First-principles data

Crystal & Symmetry & Case & Theory & Remark & Isotropic ¹¹⁹Sn hyperfine coupling a [MHz] & Axial ¹¹⁹Sn hyperfine coupling b (A∥ = a + 2b) [MHz] \\
\hline
rutile tin dioxide & #136 & S-on-O substitution, charge +1, spin 1/2, about C2v symmetry, nucleus: Sn with 6 O at 2.03 to 2.07 Å, 4.84 Å from the atom with the most spin & HSE06 & this charge is never the stable one; the isotropic part lacks core polarization & 10.9 & 0.31 \\